First-principles data

With HSE06-D3//r2SCAN+rVV10, we obtain for Hf(NEt2)4 adsorbed on α-cristobalite SiO2(101) with 4.9 single silanols per nm² (coverage 0.61 per nm², intact) (remark: the same calculation in r2SCAN+rVV10 missed its lab check; at best metastable, as a reacted form is lower in r2SCAN+rVV10) an adsorption energy (negative if bound) of -1.20 eV.
Calculations on atomic Br adsorbed on Si-terminated tetragonal MoSi2(112) precovered with 12.1 O per nm² (1.24 nm² cell) with optB88-vdW//rev-vdW-DF2 (remark: the same calculation in rev-vdW-DF2 missed its lab check on clean surfaces; the surface itself rearranges; the layer has a lower arrangement that the search missed; may include a further rebuilding of the surface) yield an adsorption energy (negative if bound) of -2.92 eV and a change in adsorption energy from the clean surface (positive if weaker) of 0.34 eV.
With RPBE, we obtain for H2O adsorbed on bare tetragonal W2N(001), of the β-Mo2N type (coverage 0.68 per nm², intact) (remark: the same calculation in r2SCAN+rVV10 missed its lab check; the surface is metastable, as it has a lower form) an adsorption energy (negative if bound) of -0.50 eV.
Calculations on HfCl4 adsorbed on amorphous HfO2 with 6.7 OH per nm² (coverage 0.84 per nm², intact) with rev-vdW-DF2//r2SCAN+rVV10 (remark: not checked against measurements; one small patch, and a learned potential made the glass) yield an adsorption energy (negative if bound) of -2.36 eV.